ScTa$_2$C$_3$ in Immm, No. 71, (130)-oriented surface / r2SCAN / surface energy γ: 1.6 J/m²
V$_3$Ru in Fm-3m, No. 225, (331)-oriented surface / r2SCAN / surface energy γ: 3.2 J/m²
NaBa$_2$Y$_3$Ag$_3$Te$_9$ in Cmcm, No. 63, (011)-oriented surface / PBEsol / surface energy γ: 0.4 J/m²
MgFe$_2$Ir$_4$Be in I4$_1$/amd, No. 141, (110)-oriented surface / r2SCAN / surface energy γ: 2.5 J/m²
alpha-Zn3P2 in P42/nmc, (201) surface / r2SCAN (remark: perhaps lowered by a distortion) / surface energy γ: 0.6 J/m²
HfTiPd$_6$ in P6$_3$/mmc, No. 194, (10-10)-oriented surface / r2SCAN / surface energy γ: 1.9 J/m²
Zn$_8$Be$_{23}$GeTe$_{32}$ in P-42m, No. 111, (101)-oriented surface / r2SCAN / surface energy γ: 0.3 J/m²
Ca4Fe14O25 in P321, (01-12) surface / r2SCAN+U / surface energy γ: 1.3 J/m²
Sr$_3$CuZn$_2$Si$_3$ in Cmcm, No. 63, (302)-oriented surface / LDA / surface energy γ: 1.1 J/m²
ZnAu$_2$SnS$_4$ in I-4, No. 82, (103)-oriented surface / r2SCAN+rVV10 (remark: perhaps lowered by a distortion) / surface energy γ: 0.4 J/m²
Ti$_3$Fe$_5$Ge$_2$ in R-3m, No. 166, (01-15)-oriented surface, no spin / r2SCAN (remark: may be polar) / surface energy γ: 3.3 J/m²
CuAu$_5$In in P2$_1$/m, No. 11, (10-1)-oriented surface / r2SCAN / surface energy γ: 0.8 J/m²
BiScSiO5 in P21/c, (001) surface / r2SCAN / surface energy γ: 1.0 J/m²
rhombohedral AlF$_3$, (10-14)-oriented surface / r2SCAN / surface energy γ: 1.2 J/m²
Sm$_5$NiBi$_2$ in Pbam, No. 55, (100)-oriented surface, no spin / r2SCAN / surface energy γ: 0.8 J/m²
InGa$_3$As$_4$ in P-43m, No. 215, (110)-oriented surface / r2SCAN / surface energy γ: 0.7 J/m²
TiNi2Cu in I4/mmm, (001) surface, no spin / r2SCAN / surface energy γ: 2.5 J/m²
Ge$_2$SiSe$_4$Br$_4$ in P222$_1$, No. 17, (010)-oriented surface / r2SCAN+rVV10 / surface energy γ: 0.1 J/m²
KTh$_2$Ga$_2$Ge$_2$N$_2$ in P-3m1, No. 164, (0001)-oriented surface / r2SCAN+rVV10 / surface energy γ: 0.2 J/m²
ScAl2Ge in I4/mmm, (110) surface / r2SCAN / surface energy γ: 1.2 J/m²
Ti2ZnO in P63/mmc, (10-12) surface / r2SCAN / surface energy γ: 1.7 J/m²
VNiB in Cmcm, No. 63, (010)-oriented surface, no spin / r2SCAN / surface energy γ: 3.1 J/m²
TlDyP$_2$Se$_6$ in P2$_1$, No. 4, (102)-oriented surface / r2SCAN+rVV10 / surface energy γ: 0.4 J/m²
Li$_3$Mg$_2$Zn$_7$In$_3$Se$_2$S$_{13}$ in P1, No. 1, (13-1)-oriented surface / r2SCAN / surface energy γ: 0.6 J/m²